Calculated properties

1. (-111)-oriented monoclinic ZrO$_{2}$ after surface hydroxylation (4.5 × 10¹⁴ OH/cm² in bridging sites), C atom (in C4H9S; bonded to 2 H and 2 C; one of 2 alike) of reacted BuSH (split into C4H9S (on Zr) and H (on O)), at a coverage of 0.75/nm²: HSE06 ΔSCF on r2SCAN+rVV10 geometries (remark: not checked against measurements; other products may be lower) core-level C 1s binding-energy shift (relative to C bonded to 2 H and 2 C in gaseous BuSH, the lower in binding energy of 2 such) -1.52 eV
2. (101) face of alpha-cristobalite SiO$_{2}$ carrying 4.9 hydroxyls per square nanometre as single silanols, C atom (in C6H18N3Ta; bonded to 3 H and N; one of 6 alike) of the adsorbed product of the step O-Ta(NMe2)4* + H → O-Ta(NMe2)3* + HNMe2 (earlier: Ta(NMe2)5 binds at O-H and loses NMe2 as HNMe2), at a coverage of 0.61/nm²: HSE06 ΔSCF on r2SCAN+rVV10 geometries (remark: not checked against measurements; the product may have lower forms) ΔE$_{B}$(C 1s) relative to C bonded to 3 H and N in the free Ta(NMe2)5 molecule 0.41 eV
3. amorphous Al2O3 with 7.2 OH per nm², C atom (in C2H6Al; bonded to 3 H and Al; one of 2 alike) of the adsorbed product of the step O-H* + AlMe3 → O-AlMe2* + CH4, coverage 0.90 per nm²: HSE06 ΔSCF on r2SCAN+rVV10 geometries (remark: not checked against measurements; one small patch, and a learned potential made the glass; the surface is metastable, as it has a lower form; the product may have lower forms) C 1s core-level shift (CLS) referenced to C coordinated by 3 H and Al in the free AlMe3 molecule -0.78 eV
4. hydroxylated monoclinic HfO$_{2}$(-111) slab carrying 2.3 terminal OH groups, 2.3 bridging OH groups and 2.3 H$_{2}$O molecules per square nanometer of surface, C atom (in C12H33HfN4; bonded to 3 H and N; C-N 1.46 Å; one of 3 alike) of reacted Hf(NEtMe)4 (turned into C12H33HfN4 (with H from the slab, on Hf and O)), at a coverage of 0.76/nm²: HSE06 ΔSCF on r2SCAN+rVV10 geometries (remark: not checked against measurements; other products may be lower) core-level C 1s binding-energy shift relative to C bonded to 3 H and N in gaseous Hf(NEtMe)4, a mean over 4 such atoms -0.61 eV